[DFT-r2SCAN] chalcopyrite BeGeN2: B_0 = 207 GPa
[DFT (LDA)] calcium nickel oxide (CaNiO) (space group P4_2/mmc, tetragonal), fixed CaNiN cell: B_0 = 115 GPa
[DFT-PBEsol] Ta5W4Ru intermetallic (space group P4/mmm, tetragonal): B_0 = 268 GPa
[DFT-PBEsol] KNi2S2 (space group I4/mmm): B_0 = 51 GPa
[PET-MAD-S 1.6 (machine-learned potential)] Ga3B4N6As (space group R3m, rhombohedral): B_0 = 221 GPa
[DFT-PBEsol] barium strontium mercury germanide (BaSrHgGe) (space group F-43m, cubic): B_0 = 35 GPa
[PET-OMAD-S (machine-learned potential)] ordered Mg0.8Zn0.2S (space group R3m, rhombohedral), fixed Mg4ZnSe5 cell: B_0 = 32 GPa
[DFT-r2SCAN] Cd4S2SeTe (space group P-4m2): B_0 = 53 GPa
[DFT-PBEsol] ordered GaAs0.25Sb0.75 (space group I-42m, tetragonal): B_0 = 56 GPa
[PET-MAD-S 1.6+D3(BJ) (machine-learned potential)] TeAsBr (space group P3m1, trigonal): B_0 = 24 GPa
[SevenNet-l3i5 (machine-learned potential)] cesium manganese iodide (Cs2MnI6) (space group Fm-3m, cubic): B_0 = 5 GPa
[PET-OMat-S (machine-learned potential)] W4Cr3ReSn4 intermetallic (space group Amm2, orthorhombic): B_0 = 136 GPa
[PET-OMat-S (machine-learned potential)] zirconium vanadium gallium carbide (Zr3VGa2C2) (space group P-3m1, trigonal): B_0 = 124 GPa
[r²SCAN+rVV10] PtTiS2Se2 (space group P-3m1, trigonal): B_0 = 40 GPa
[MACE-MPA-0 (machine-learned potential)] Mg4IrAuIn2 intermetallic (space group P-6m2, hexagonal): B_0 = 71 GPa
[PET-OMAD-S (machine-learned potential)] scandium titanium bismuth phosphide (ScTi3Bi2P2) (space group P-3m1, trigonal), P3m1-ordered, unlike-pair fraction 2%: B_0 = 99 GPa
[SevenNet-0 (machine-learned potential)] Cu2BeGeS4 (space group Ama2, orthorhombic): B_0 = 74 GPa
[PET-OMat-S (machine-learned potential)] ordered Ta0.75Nb0.25Mo (space group P4/mmm, tetragonal): B_0 = 220 GPa
[MACE-MPA-0 (machine-learned potential)] Mn5Ir intermetallic (space group Cmmm, orthorhombic): B_0 = 152 GPa
[PET-OMat-S (machine-learned potential)] barium zinc bismuth hydride (BaZnBiH) (space group P3m1, trigonal), fixed SrZnBiH cell: B_0 = 53 GPa
[MACE-MPA-0 (machine-learned potential)] RuIn2 intermetallic (space group Fddd, orthorhombic): B_0 = 112 GPa
[DFT-PBEsol] YCo2B2 (space group Fddd): B_0 = 188 GPa
[DFT-PBEsol] Ga3InSb2As2 (space group R3m, rhombohedral), at 8 GPa: B_0 = 91 GPa
[DFT-HSE06] CoPt7 intermetallic (space group Fm-3m, cubic) (remark: doubtful): B_0 = 255 GPa